First-principles data

Y2IrPd (space group P4/mmm) was studied in r2SCAN, where its ρ × λ (worst axis) equals 16.6 ×10⁻¹⁶ Ω m². Within r2SCAN, AlMn<sub>5</sub>Ta<sub>4</sub> (space group P4/mmm) is found to have an interband ε<sub>2</sub> averaged over 800–2500 nm of 33.